First-principles data

When non-crystalline (TiO2)0.13(TeO2)0.87 is calculated with r2SCAN+rVV10 (remark: a learned potential made the glass), the mean Born effective charge of oxygen is -2.32 e, the mean Born effective charge of tellurium is 4.50 e and the mean Born effective charge of titanium is 5.42 e. We ran r2SCAN+rVV10 on non-crystalline (In2O3)0.477(SiO2)0.328(Ga2O3)0.086(WO3)0.109 (remark: a learned potential made the glass) and found that its mean Born effective charge of gallium is 3.06 e, its mean Born effective charge of indium is 3.33 e, its mean Born effective charge of oxygen is -2.04 e, its mean Born effective charge of silicon is 3.31 e and its mean Born effective charge of tungsten is 5.87 e. We ran r2SCAN+rVV10 on non-crystalline Si0.63Ca0.37O0.815N0.543 (remark: a learned potential made the glass) and found that its mean Born effective charge of calcium is 2.39 e, its mean Born effective charge of nitrogen is -2.24 e, its mean Born effective charge of oxygen is -1.93 e and its mean Born effective charge of silicon is 3.04 e. We ran r2SCAN+rVV10 on non-crystalline (SiO2)0.75(TiO2)0.25 (remark: a learned potential made the glass) and found that its mean Born effective charge of oxygen is -1.78 e, its mean Born effective charge of silicon is 3.45 e and its mean Born effective charge of titanium is 3.89 e.